Calculations on a rhombohedral Sc2B2O(01-18) slab (No. 166) with r²SCAN yield a workfunction of 3.32 eV.
Calculations on Na2W2O7 (Ima2) with r2SCAN, of the electrons alone, at long wavelengths yield a n_max − n_min of 0.162 and a refractive index n of 2.063.
With HSE, we obtain for hexagonal calcia (No. 194) a calculated bandgap of 4.57 eV. As measured, CaO (Fm-3m) has a band gap of 7.0 eV.
Calculations on Th2S3-type Ti2O3 (Pnma) with r2SCAN+U yield a heat of formation of -3.08 eV/atom. As measured, Ti2O3 (R-3c) has a formation enthalpy of -1518 kJ/mol (298 K).
Calculations on CsLiBe2I3Cl3 (P1) with r2SCAN+rVV10 yield a magnetization M of 0.00 Bohr magnetons per atom.
With r2SCAN+rVV10, we obtain for orthorhombic Ga4GeSiAs4 (No. 44) an atomic volume of 22.2 Å³ per atom.
Calculations on monoclinic WMoTe4 (No. 8) (temperature: 600, bands: hse06, carriers: holes, doping: 19) with derived from AMSET without the carriers' screening of phonons (r2SCAN's bands fitted to HSE06's, with spin-orbit coupling), and from the phonons' Boltzmann equation (r2SCAN+rVV10) yield a figure of merit zT at 600 K and optimal hole doping, with κl scaled from its 300 K value of 0.24.
With r²SCAN, we obtain for rhombohedral Ba8Bi10O27 (No. 148) a ρ_calc of 8.02 g/cc, a formation energy with respect to competing phases of 78 meV atom⁻¹, an energy of cohesion of 4.41 eV/atom and a total density of states (TDOS) at EF of 0.06 per eV per atom.